Compound  Case  Functional  Remark  Result
I in place of one Cu atom in the top plane of the Cu(111) surface  I relaxes off the site  RPBE on rescaled rev-vdW-DF2 geometries  the same calculation in rev-vdW-DF2 missed its lab check on pure metals  substitution energy (I taken from gaseous HI minus ½ H2, Cu returned to solid Cu) -0.63 eV; segregation energy (from the like site 4.1 Å deep, negative if this site is favored) -3.49 eV
SiH3SiH2SiH2* dissociation into SiH3SiH2* + SiH2* on the silicon-terminated (210) surface of TiSi (b < c < a setting)  -  rev-vdW-DF2  this method missed its lab check; an adsorbate has partly split  activation barrier from the adsorbed reactant 0.73 eV
vacuum-separated Hf0.5Zr0.5O2 (110) slab containing 8 cation planes and constructed from the non-centrosymmetric orthorhombic structure (space group Pca2_1)  polar axis along c, alternating Hf and Zr planes, 3 H2O adsorbed per 37 Å² surface cell on each side  r²SCAN+rVV10  the same calculation in HSE06 missed its lab check; sensitive to the arrangement of H; the k-mesh can miss a band edge  ionisation energy (from the bulk band edge, mean of both faces) 5.85 eV
bond scission of adsorbed CH2C(O)CHC(C)O that gives CHC(O)CHC(C)O* and H* on molybdenum (111)  -  rev-vdW-DF2  not checked against measurements  reaction energy (each species adsorbed separately) 0.12 eV